When trigonal Sc$_{2}$Ge$_{2}$Te$_{5}$ (P$\bar{3}$m1) (biaxially strained by +1.6% in the (10$\bar{1}$0) plane) is calculated with DFT (LDA), the elastic strain energy is 3.357 meV atom⁻¹ and the average in-plane stress (tensile positive) is 1.175 GPa.
We ran DFT (r2SCAN) on trigonal ordered KSnP$_{0.5}$Sb$_{0.5}$ (P3m1) and found that its calculated band gap is 0.37 eV.
We ran DFT-PBE on orthorhombic AsTaO$_{4}$ (Cmmm) and found that its average volume per atom is 12.4 Å^3/atom.
We ran DFT-PBE on YScAlInN4 (Cm) (-1.2% uniaxial strain along [001]) and found that its calculated smallest direct gap is 1.649 eV.